With r²SCAN, we obtain for missing O atom with H added, near the boundary of amorphous Al₂O₃ on amorphous InGaZnO₄ (distance from interface 1 into the amorphous InGaZnO₄: 6.4 Å) (remark: one site in one model; the passivant doesn't stay bonded at the defect; this method missed its lab check) an O–H bond length in charge state +3 of 0.987 angstrom, a harmonic O-H stretching-mode wavenumber (q = +3) of 3334 cm^-1, a fundamental O-H stretch frequency (anharmonic), charge state +3 of 3054 cm^-1, a harmonic ω(O-D) at charge state +3 of 2428 cm^-1 and an anharmonic stretch wavenumber of the O-D bond, charge +3 of 2280 cm^-1.
Calculations on GaEt3 adsorbed on Si0.5Ge0.5(100)-(2×1), with one H on each dimer atom (coverage 0.82 per nm², intact) with r2SCAN+rVV10 (remark: one random arrangement of the alloy) yield an adsorption-induced deformation energy of the surface of 0.03 eV, an adsorbate distortion energy of 0.06 eV, an adsorbate-slab interaction energy, excluding deformation energies of -0.74 eV and a nonlocal dispersion component of E_ads of -0.46 eV.